| crystal | case | theory | interatomic distance R(Rh-O) for the bond cleaved during the reaction [Å] | Mayer bond order of the Rh–O bond broken in the reaction | interatomic distance R(Al-I) for the bond cleaved during the reaction [Å] | Mayer bond order of the Al–I bond broken in the reaction | Rh-I bond distance (bond that forms during the reaction) [Å] | Rh-I Mayer bond order (bond formed by the reaction) |
|---|---|---|---|---|---|---|---|---|
| transition state of the gas-phase ligand exchange Rh(acac)(cod) + AlI3 → Rh(cod)I + Al(acac)I2 | singlet path, step 1 of 2; acac: acetylacetonate, cod: 1,5-cyclooctadiene | ωB97X-D3(BJ) | 2.11 | 0.29 | 2.60 | 0.78 | 2.69 | 0.56 |